Simulation summary

gas-phase reaction V(NtBu)I3 → V(NtBu)I2 + I; PBE0-D3(BJ); length of the V-I bond to the dissociating ligand before dissociation: 2.510 Å; total Mayer-Wiberg bond order to the leaving ligand: 0.99; relaxed bond stiffness (inverse compliance) of the bond being cleaved: 170 N/m; Bader fragment charge of the leaving ligand before dissociation: -0.42 e; unrelaxed electronic dissociation energy: 258 kJ mol⁻¹
gas-phase reaction VI → V + I; PBE0-D3(BJ); length of the V-I bond to the dissociating ligand before dissociation: 2.577 Å; total Mayer-Wiberg bond order to the leaving ligand: 0.80; relaxed bond stiffness (inverse compliance) of the bond being cleaved: 137 N/m; Bader fragment charge of the leaving ligand before dissociation: -0.64 e; unrelaxed electronic dissociation energy: 360 kJ mol⁻¹